{"formula": "HfFe5Sn2Ge2", "sg": "Cm", "xc": "DFT-PBE", "average of the 11 shortest interatomic distances from the Hf site [Å]": 2.715}